Computed values

compound	space group	case	functional	remark	result
hydroxylated α-Al2O3(0001) surface bearing 15.3 bridging OH per nm²	-	reaction O-H* + O-Ta(NMe2)4* → (O)2Ta(NMe2)3* + HNMe2 (later ligand exchange; following O-H* + Ta(NMe2)5 → O-Ta(NMe2)4* + HNMe2; the grafted Ta is bonded to one O of the surface), 1.37 nm² cell	HSE06-D3(BJ)//r²SCAN+rVV10	not checked against measurements	energy of reaction including desorption of the gaseous product -0.56 eV; reaction energy to the separated products, at the best site found -0.71 eV; energy of reaction to the adsorbed products, without desorption -0.86 eV; energy of desorption of the volatile reaction product 0.29 eV
cyclo[C(CHCH3)CHCHCHCH]_ads → cyclo[C(CHCH2)CHCHCHCH]_ads + H_ads at the rhodium (100) surface	-	-	harmonic transition-state theory on optB88-vdW//rev-vdW-DF2	the same calculation in rev-vdW-DF2 missed its lab check on barriers	log10 k_f(200 °C) in s⁻¹ 8.8; log10 k_f(300 °C) in s⁻¹ 9.5; log10 k_f(400 °C) in s⁻¹ 9.9; common logarithm of the rate constant of the back reaction in s⁻¹ per site, at 300 °C and unit coverages 6.2; log10 of the probability of reaction per surface impingement from the gas at 300 °C 0.0
bilayer of BiTeBr (Te-Bi-Br from the bottom) in AbC BaC stacking	-	sites lettered from the bottom, anions in capitals	optB86b-vdW	not checked against measurements	dipole potential step (upper vacuum relative to lower vacuum) -1555.2 mV; in-plane rigid-layer mode frequency 12.7 cm^-1; rigid-layer LBM frequency 21.9 cm^-1
HfZrO4	Pc	S on O's site, polar orthorhombic phase, Hf and Zr in alternate (001) planes, charge -1, spin 1/2, on the O site with 1 Hf and 2 Zr at a mean 2.11 Å, about C1 symmetry, nucleus: Zr with 6 O at 2.10 to 2.38 Å and 1 S at 2.37 Å, with the most spin	r²SCAN on HSE06 geometries	not checked against measurements	C_Q(⁹¹Zr) -44.7 MHz